* Nb5Mo (space group P4/mmm), (110) surface, 4.6 Å thick: HSE06 (remark: doubtful: it includes the strain energy of another functional's geometry) E_surf 2.5 J m⁻²
* Au (space group Im-3m), (311) surface, 12.2 Å film: OFR2 (remark: doubtful: it includes the strain energy of another functional's geometry) E_surf 0.9 J m⁻² [measured: Au (Fm-3m): mean surface energy = 1.37 J/m² (in ultra high vacuum or helium)]
* NaAlSe2 (space group C2/m), (001) surface, 11.3 Å thick: TM (remark: doubtful: it includes the strain energy of another functional's geometry) E_surf 0.5 J m⁻²
* L12 titanium trialuminide (space group Pm-3m), (111) surface, 4.6 Å thick: r²SCAN+rVV10 (remark: doubtful: it includes the strain energy of another functional's geometry) E_surf 1.5 J m⁻²
* Pb2AuI7 (space group P-1), (100) surface, 8.6 Å thick: r2SCAN E_surf 0.1 J m⁻²
* CaGa3Al (space group I4mm), (100) surface, 13.0 Å film: PET-OMat-S (machine-learned potential) E_surf 0.6 J m⁻²
* ScIn3S6 (space group P21/m), (010) surface, 5.7 Å thick: PET-OMat-S (machine-learned potential) E_surf 0.3 J m⁻²
* HfZr2Cu (space group P4/mmm), (110) surface, 6.7 Å thick: optB88-vdW (remark: doubtful: it includes the strain energy of another functional's geometry) E_surf 1.8 J m⁻²
* CoTi2S4 (space group C2/m), (001) surface, 5.1 Å film: r2SCAN E_surf 1.6 J m⁻²
* NiFe (space group P4/nmm), (100) surface, 4.9 Å film: PBEsol E_surf 2.9 J m⁻²
* MnCo5Ga6 (space group Immm), (001) surface, 18.0 Å thick: r²SCAN+rVV10 (remark: doubtful: it includes the strain energy of another functional's geometry) E_surf 1.7 J m⁻²
* NbMoPt4 (space group Pmmm), (110) surface, 9.1 Å thick: PBEsol E_surf 2.3 J m⁻²
* ordered FrBr0.4I0.6 (space group C2/m), (110) surface, 20.3 Å thick: HSE06 E_surf 0.2 J m⁻²
* Ag2AuVS4 (space group I-42m), (100) surface, 8.3 Å thick: r2SCAN E_surf 0.3 J m⁻²
* MgSc2N (space group P63/mmc), (10-10) surface, 8.3 Å thick: HSE06 (remark: doubtful: it includes the strain energy of another functional's geometry) E_surf 1.4 J m⁻²
* SnPtO4 (space group Cmmm), (010) surface, 6.6 Å thick: optB88-vdW (remark: doubtful: it includes the strain energy of another functional's geometry) E_surf 1.1 J m⁻²
* CoPd (space group P-3m1), (10-10) surface, 6.8 Å film: PET-OMat-S (machine-learned potential) E_surf 1.6 J m⁻²
* YbTl3 (space group Pm-3m), (111) surface, 10.9 Å film: r²SCAN+rVV10 E_surf 0.7 J m⁻²
* ZrNiSi (space group Imm2), (100) surface, 3.9 Å thick: HSE06 (remark: doubtful: it includes the strain energy of another functional's geometry) E_surf 2.3 J m⁻²
* MoPd2 (space group R-3m), (10-11) surface, 11.9 Å thick: BLYP (remark: doubtful: it includes the strain energy of another functional's geometry) E_surf 1.2 J m⁻²
* Co2Pd2Ni3 (space group Imm2), (100) surface, 5.1 Å thick: r2SCAN E_surf 2.1 J m⁻²
* Nb5Mo3 (space group P4/mmm), (110) surface, 6.8 Å film: SevenNet-0 (machine-learned potential) E_surf 2.6 J m⁻²
* KCrO2 (space group P63/mmc), (11-20) surface, 7.6 Å film: MACE-MPA-0 (machine-learned potential) (remark: not the ground state) E_surf 1.0 J m⁻²
* Au4Al3 (space group I4/mmm), (110) surface, 7.3 Å thick: SevenNet-0 (machine-learned potential) E_surf 0.4 J m⁻²